First-principles data

At the r2SCAN+rVV10 level, C₁₀H₈N₂OS₂ (space group P-1, triclinic) shows a ⟨V_Bader⟩(C) of 10.0 Å³, a ⟨V_Bader⟩(H) of 6.0 Å³, a ⟨V_Bader⟩(O) of 16.9 Å³, a ⟨V_Bader⟩(N) of 14.3 Å³ and a ⟨V_Bader⟩(S) of 22.5 Å³.

According to r2SCAN shifted to the HSE06 gap+SOC, Fr₃GaF₆ (space group Fm-3m, cubic) has a refractive index in the long-wavelength limit of 1.56, an electronic part of the relative permittivity (εel) of 2.42, a refractive index at 589 nm of 1.57, an Abbe value of 76, a photon energy at which the direct absorption coefficient reaches 1 μm⁻¹ of 7.69 eV and a calculated absorption onset relative to the band gap of 0.65 eV.

According to r2SCAN shifted to the HSE06 gap, V₄Co₅Sb₅ (space group I-4, tetragonal) has a refractive index in the long-wavelength limit of 4.48, an electronic part of the relative permittivity (εel) of 20.1, a refractive index at 589 nm of 6.58, a birefringence Δn at long wavelengths of 0.008, a Δn at 589 nm of 0.498 and a photon energy at which the direct absorption coefficient reaches 1 μm⁻¹ of 1.72 eV.

According to r2SCAN meta-GGA, perovskite DyGaO₃ has a B/G of 2.14, a vl of 6.24 km/s, a sound velocity vT (shear mode) of 3.35 km/s, a Debye velocity of 3.74 km/s, a Debye temperature of 502 K and a glass limit of κ_lat of 1.5 W/(m·K).

According to r2SCAN meta-GGA, Pd₆SnSb (space group P4/mmm, tetragonal) has a 5s orbital population per Sb atom (occupied states) of 1.6, a Sb 5s-band center vs. EF (occupied states) of -10.15 eV, a 5p orbital population per Sb atom (occupied states) of 3.0 and a Sb 5p-band center vs. EF (occupied states) of -5.06 eV.

At the r2SCAN meta-GGA level, Ba₃Cu₄Zn₂ (space group C2/m, monoclinic) shows a formation enthalpy of -0.08 eV/atom.

According to r2SCAN meta-GGA, U₃Fe₄Ge₄ (space group Immm, orthorhombic) has a 6d orbital population per U atom (occupied states) of 3.0, a U 6d-band center vs. EF (occupied states) of -2.74 eV, a 5f orbital population per U atom (occupied states) of 2.9, a U 5f-band center vs. EF (occupied states) of -0.58 eV, a 3d orbital population per Fe atom (occupied states) of 6.7 and a Fe 3d-band center vs. EF (occupied states) of -2.54 eV.

At the r2SCAN+rVV10 shifted to the HSE06 gap level, Na₃RuCl₇ (space group Cm, monoclinic) shows a refractive index in the long-wavelength limit of 1.83, an electronic part of the relative permittivity (εel) of 3.35, a refractive index at 589 nm of 1.77, a birefringence Δn at long wavelengths of 0.084, a Δn at 589 nm of 0.274 and a photon energy at which the direct absorption coefficient reaches 1 μm⁻¹ of 1.90 eV.